Calculated properties

A neutral Zn vacancy defect (VZn) (site 3 of 3) in Mg4CdZn3O8 in Pm (relative to the pure elements, supercell of 32 atoms) was studied in DFT (PBEsol), where its defect formation enthalpy ΔHf equals 6.05 eV.

Within DFT (PBEsol), a neutral P vacancy defect (VP) (site 2 of 4) in Al6P4AsSb in Pm (relative to the pure elements, supercell of 48 atoms) is found to have a defect formation enthalpy ΔHf of 4.10 eV.

A neutral Pt-on-Sn antisite in Pt4Sn in C2/c (30-atom cell, Pt-rich) was studied in DFT (r2SCAN), where its defect formation enthalpy ΔHf equals 0.54 eV.

Within r2SCAN+rVV10, neutral Li at an interstitial site (Li_{i}) in Cs2ZrBr5I in I4mm (relative to the pure elements, supercell of 36 atoms) (remark: doubtful) is found to have a defect formation enthalpy ΔHf of -0.79 eV.

Within r2SCAN+rVV10, a neutral Po vacancy in Rb2ZnPo2 in Ibam (30-atom cell, from the pure elements) is found to have a defect formation enthalpy ΔHf of 2.61 eV.

A neutral Zn vacancy defect (VZn) (7-fold site) in Ca2Au3Zn6 in P31m (relative to the pure elements, supercell of 33 atoms) was studied in DFT (PBEsol), where its defect formation enthalpy ΔHf equals 1.19 eV.

Within MACE-MPA-0 (machine-learned potential), a neutral S self-interstitial (S_{i}) in Mo2S3Te in P2/m (relative to the pure elements, supercell of 24 atoms) (remark: doubtful: it includes the strain energy of another functional's geometry) is found to have a defect formation enthalpy ΔHf of 1.12 eV.

A neutral Sr vacancy (site 1 of 2) in Sr8Sb5Te in I-4 (28-atom cell, from the pure elements) was studied in DFT (PBEsol), where its defect formation enthalpy ΔHf equals 3.51 eV.